[HSE06] MgZnSe2 (P-4m2), Co on Zn's site, an ordered alloy (remark: a charge may not be stable; this method missed its lab check): most positive stable charge = 0.00 e, minimum stable charge state = -1 e
[HSE06] InAlP2 (P-4m2), interstitial Cr (remark: a lower state may be missing; a further charge may be stable; a charge may not be stable; this method missed its lab check): most positive stable charge = 2 e
[r²SCAN with HSE06 band edges] luzonite-type Ga0.75Al0.25As, Mo_i, alloy with an ordered atomic arrangement (remark: a lower state may be missing): most positive stable charge = 2 e, minimum stable charge state = 0.00 e
[r²SCAN with HSE06 band edges] zinc-blende boron phosphide (F-43m), Ir_B: most positive stable charge = 2 e
[DD-RSH-CAM] ordered Mg0.125Zn0.875Se (F-43m), Ag_Mg, alloy with an ordered atomic arrangement (remark: a lower state may be missing; a further charge may be stable; this method missed its lab check): most positive stable charge = 1 e, minimum stable charge state = -1 e
[HSE06] rhombohedral Sb2Te3 (R-3m), interstitial Ag (remark: a lower state may be missing; this method missed its lab check): most positive stable charge = 1 e, minimum stable charge state = 0.00 e
[r²SCAN with HSE06 band edges] HfO2 (P42/nmc), Y on Hf's site (remark: this method missed its lab check): most positive stable charge = 1 e, minimum stable charge state = -1 e
[DD-RSH-CAM] 1T-HfS2 (P-3m1), interstitial Au (remark: a lower state may be missing; a further charge may be stable; this method missed its lab check): most positive stable charge = 3 e, minimum stable charge state = 0.00 e
[HSE06] ordered Ga0.75Al0.25P (P-43m), Mo_Ga, alloy with an ordered atomic arrangement: most positive stable charge = 1 e, minimum stable charge state = -1 e
[r²SCAN+rVV10 with HSE06 band edges] BiSbTe3 (P2/m), interstitial P, an ordered alloy (remark: a lower state may be missing; a charge may not be stable; a further charge may be stable; this method missed its lab check): most positive stable charge = 3 e, minimum stable charge state = -1 e
[HSE06] Al2SbAs (P-4m2), interstitial N, an ordered alloy (remark: a lower state may be missing; this method missed its lab check): most positive stable charge = 1 e, minimum stable charge state = -3 e
[HSE06] InAl3As4 (P-43m), Sn on As's site, an ordered alloy (remark: not checked against measurements): most positive stable charge = 1 e, minimum stable charge state = -1 e